First-principles data

rhombohedral Li6SbAs (space group R-3m, #166), neutral Li-site vacancy (next to 1 As, 4 Li and 3 Sb), cell size N_atoms = 32 by PBEsol (remark: doubtful) → M_tot per cell 0.315 μ_B, highest spin moment of any atom 0.024 μ_B
Sr3Ti2SnO9 (space group P4/mmm), P substituting for O (site 1 of 4), 1 in 18 by r²SCAN → M_tot per cell 0.958 μ_B, highest spin moment of any atom 0.330 μ_B
tetragonal Cs2Na2TeS (space group P4mm, #99), substitutional Sb impurity at the S site, 1 of 4 replaced by PBE → M_tot per cell 1 μ_B, highest spin moment of any atom 0.247 μ_B
rhombohedral Fe4Si3Ge (space group R3, #146), neutral Si-on-Fe antisite (next to 6 Fe, 1 Ge and 6 Si), cell size N_atoms = 32 by r2SCAN+rVV10 (remark: doubtful: the moment doesn't fit the electron count, so bands are partly filled on this k-mesh) → M_tot per cell 10.53 μ_B, highest spin moment of any atom 1.567 μ_B
dolomite CaMgC2O6 (space group R-3), neutral Mg vacancy, 40-atom cell by PBEsol → M_tot per cell 2 μ_B, highest spin moment of any atom 0.138 μ_B
monoclinic Na2CoSnO4 (sodium cobalt tin oxide) (space group C2/m, #12), substitutional Al impurity at the Co site, 1 of 4 replaced by r²SCAN → M_tot per cell 8.074 μ_B, highest spin moment of any atom 2.388 μ_B
orthorhombic Li2CrO4 (lithium chromate) (space group Cmcm, #63), substitutional vanadium impurity at the Cr site, 12.5% V doping by PBEsol+U → M_tot per cell 1 μ_B, highest spin moment of any atom 0.254 μ_B
trigonal Ga4Te3Se (space group P3m1, #156), neutral Se-on-Ga antisite (site 4 of 4), biaxial ε∥ = +2.25% on (0001), 32 atoms/cell by PBE+D4 → M_tot per cell 0.924 μ_B, highest spin moment of any atom 0.510 μ_B